DFT results

According to r2SCAN, hexagonal AlTi$_{2}$Hf$_{2}$N$_{3}$ (space group P6$_{3}$/mmc) ((0001)-plane biaxial strain: -2%) (remark: doubtful) has an energy relative to the unstrained cell of 13.64 meV/atom.
According to GFN1-xTB (tight binding), monoclinic Bi$_{5}$Sb$_{3}$Se$_{12}$ (space group Pm) (shear strain of +1.8% between the [100] and [010] directions) has an energy relative to the unstrained cell of 0.840 meV/atom and a shear stress of 0.675 GPa.
According to MACE-MPA-0+D3(BJ) (machine-learned potential), orthorhombic Sn$_{2}$GeSiO$_{8}$ (space group Cmmm) (-3% [010] uniaxial strain, lateral dimensions fixed) has an energy relative to the unstrained cell of 14.33 meV/atom and a uniaxial stress, positive in tension of -15.50 GPa.
According to CHGNet 0.3.0 (machine-learned potential), cubic Au$_{5}$Ca (space group F$\bar{4}$3m) (-3% biaxial strain parallel to (111), zero out-of-plane strain) has an energy relative to the unstrained cell of 26.17 meV/atom and a mean in-plane stress, positive in tension of -7.651 GPa.